| Formula | Space group | System | Theory | Wire grid polarizer contrast ratio at 288 nm [dB] | Wire-grid transmission for the passed polarisation at 288 nm [%] |
|---|---|---|---|---|---|
| Y2Mn2O7 | Fd-3m | gap: HSE06, wavelength: 288, period: 100, width: 30, height: 150 | Meep, on r2SCAN with the gap of HSE06 | 30.4 | 54 |